Ta (Im-3m), F–vacancy complex, fluorine with 5 Ta in its first coordination shell; PBEsol on rescaled r²SCAN geometries (remark: not checked against measurements); interstitial F–vacancy binding energy without zero-point correction (positive = attractive) 2.13 eV; trapping energy of interstitial fluorine at the vacancy (positive if trapping is favourable, including r2SCAN zero-point energy) 2.15 eV
polar orthorhombic (Pca21) Hf0.5Zr0.5O2 with V on 12.5% of the cation sites and N on 6.25% of the anion sites, stress-free, one quasi-random Hf14Zr14V4O60N4 cell, uniform polarization reversal through the tetragonal structure; r²SCAN+rVV10 (remark: this method missed its lab check; the tetragonal structure is distorted; real films switch at far lower fields); theoretical intrinsic coercivity from the steepest slope of the polarization-reversal path, forward 31.1 MV/cm; intrinsic Ec from the steepest slope of the path (backward) 20.5 MV/cm
Mo((CH3)3CN)2Cl2 adsorbed on Mo(110); rev-vdW-DF2 (remark: some starts fell apart, so it may be short-lived); change in zero-point energy upon adsorption -0.07 eV; Bader net charge Q_ads -1.82 e; work-function difference between the surface with and without the adsorbate, one adsorbate per 1.75 nm² -0.96 eV; ω_max of the adsorbate (harmonic) 3022 cm^-1
Si-terminated tetragonal WSi2(112) with an adlayer of Br atoms, in-plane cell area 1.24 nm²; rev-vdW-DF2 (remark: not checked against measurements; the surface itself rearranges); E_form per adsorbate (mean, 5.6 nm⁻², Br2(g) reference) -1.82 eV; E_form per adsorbate (mean, 6.4 nm⁻², Br2(g) reference) -1.72 eV; E_form per adsorbate (mean, 8.0 nm⁻², Br2(g) reference) -1.56 eV; E_form per adsorbate (mean, 9.6 nm⁻², Br2(g) reference) -1.38 eV
amorphous SiO2 bearing 4.1 OH groups per square nanometer, N atom (in C5H15N2Si; bonded to 2 C and Si; accepting an H bond from O) of the adsorbed product of the step O-H* + SiMe2(NMe2)2 → O-SiMe(NMe2)2* + CH4, θ = 0.69 nm⁻²; HSE06 ΔSCF on r²SCAN+rVV10 geometries (remark: its lab check passed, but had no case like this; one small patch, and a learned potential made the glass; the surface is metastable, as it has a lower form; the product may have lower forms); nitrogen 1s ionisation energy referred to the adsorbate-free surface's vacuum level after calibration against a single measured line 404.45 eV
Pd3As (I-4), r2SCAN structure; DFT-PBEsol; ρλ along the a axis at constant λ 34.1 ×10⁻¹⁶ Ω m²; resistivity–mean free path product for transport along c, constant-λ approximation 15.9 ×10⁻¹⁶ Ω m²; ρ×λ figure of merit (constant mean free path, from the isotropic average of the conductivity tensor) 24.7 ×10⁻¹⁶ Ω m²
amorphous InGaZnO4 quenched at 270 K/ps, Ga atom (neighbours O at 1.82, 1.84, 1.85 and 1.87 Å; nearest metal In at 2.99 Å), melt-quench model no. 3, without defects; HSE06 ΔSCF on r²SCAN geometries (remark: not checked against measurements; a learned potential made the glass); ΔBE(Ga 2p) relative to the Ga mean in the defect-free film -0.11 eV
near-interface O vacancy in HfO2/SiO2/strained Si0.75Ge0.25(001) (in-plane lattice constant of Si), 1.2 Å into the amorphous SiO2 from interface 1, the upper (001) face of Si0.75Ge0.25 against SiO2, total charge +1, reaction: among the atoms of Si-H-Si, a step that breaks Si-H and forms O-H; HISS (remark: one path at one site in one model; a more direct path may be much lower; the products have a lower arrangement; not checked against measurements); activation energy of the reverse reaction 1.30 eV
gaseous CuCl(SMe2)⁻, doublet, rearranged, anion of: chloro(dimethyl sulfide)copper; ωB97X-D3(BJ); R_Cu–Cl 2.220 Å; R_Cu–S 2.222 Å
a-InGaZnO (In:Ga:Zn = 1:4:1), Ga atom (neighbours O at 1.86, 1.88, 1.88, 2.10 and 2.12 Å; nearest metal Ga at 2.88 Å; 5.93 Å from the defect) at an O vacancy holding one H (charge 0; as H on metal; the missing O was bonded to 2 Ga; nearest metals Ga at 1.8 Å, Ga at 2.5 Å, Zn at 2.7 Å, Ga at 2.8 Å and Zn at 3.0 Å); HSE06 on r²SCAN geometries (remark: a learned potential made the glass; this form is never the stable one in HSE06); s-like net spin within the atom's PAW radius 0.003 electrons; atomic p spin population (PAW sphere) 0.003 electrons; d-orbital spin population in the atom's PAW sphere 0.001 electrons
clean TiN(100) surface, reaction [C4H10O3Si]H* + Ru(EtCp)2 → [C4H10O3Si]Ru(EtCp)* + EtCpH (Ru(EtCp)2 = bis(ethylcyclopentadienyl)ruthenium) at a full inhibitor layer of butyltrihydroxysilane (bound by Si(nBu)(OH)3 → SiC4H11O3* + ½ H2; 5.6 per nm²), 10 Pa gas pressure, 1.78 nm² cell; transition-state theory on optB88-vdW//r²SCAN+rVV10 (remark: not checked against measurements; from a constrained structure, not a true saddle; its electronic state is in doubt; with estimated vibrations); Arrhenius activation energy for reaction from the adsorbed state (250 °C) 8.66 eV; decadic logarithm of the rate coefficient in s⁻¹ for reaction out of the adsorbed state at 250 °C -69.9
wet-etch step in which HF(aq) cleaves the Ga-O bond of Ga(OH)2(H2O)-OIn(OH)2(H2O) (a cluster standing in for IGZO, ITO or another oxide of In, Ga, Zn or Sn), 1 M etchant, 3 more waters treated explicitly, bond from the metal to the incoming group forms first; B3LYP-D4/C-PCM (remark: this method missed its lab check; the metal has fewer neighbors than in many solids, so may react far more easily than its film; the metal may hold too few waters; ωB97M-V's barriers on metals are below measured ones; forms with a further bridge, which can be much lower, were left out); Gibbs free energy at 25 °C of the upper point relative to the lower point (points taken from the ωB97M-V barrier) 33.2 kJ/mol
InP, manganese at the indium position, q = -1, 5 unpaired spins, without phonon-carrier scattering; PBEsol (partly with r²SCAN force constants) + T-matrix and Boltzmann transport (remark: the same calculation in r2SCAN missed its lab check on dopants that give free carriers; the defect's scattering is probably a little low; leaves out scattering by the defect's spin or reorientation; the change in the bonds probably reaches beyond the atoms calculated); lattice thermal conductivity at 300 K for a defect concentration of 1 × 10¹⁷ cm⁻³ 51.1 W/m·K; lattice thermal conductivity (LTC) with 1 × 10^18 defects/cm^3 at T = 300 K 50.5 W/m·K; κ_lat(300 K) at a defect concentration of 1×10¹⁹ cm⁻³ 45.9 W/m·K; kph (300 K, defect conc. 1e20 cm⁻³) 28.8 W/m·K; phononic thermal conductivity at 300 K with 1 × 10²¹ defects per cubic centimetre 12.7 W/m·K
2H-WS2, complex of nitrogen at the sulfur position and carbon at the sulfur position, 2H polytype, at the measured lattice, charge -1, atom: C with 1 N at 1.68 Å and 3 W at 2.03 Å, part of the defect; PBEsol ΔSCF on r²SCAN geometries (remark: such values missed their lab check); C 1s core-level shift with respect to C_S in the -2 charge state 2.04 eV
α-quartz GeO2 (P3121), lithium interstitial defect; DD-RSH-CAM (remark: a lower state may be missing; the host's gap may be too wide; this method missed its lab check); (+1/0) thermodynamic transition level above the valence band edge 8.18 eV; (+1/0) thermodynamic transition level below the conduction band edge 0.48 eV
a-In-Ga-O (cation ratio In:Ga = 3:1), Ga atom (neighbours O at 1.82, 1.83 and 1.83 Å; H at 1.54 Å; nearest metal Ga at 2.87 Å; 1.54 Å from the defect) at an O vacancy holding two H (charge 0; as two H on metals; the missing O was bonded to 1 In and 2 Ga; nearest metals Ga at 1.9 Å, Ga at 2.0 Å, In at 2.3 Å, In at 3.2 Å and Ga at 3.2 Å); HSE06 ΔSCF on r²SCAN geometries (remark: not checked against measurements; a learned potential made the glass); ΔBE(Ga 2p) relative to the Ga mean in the defect-free film 0.15 eV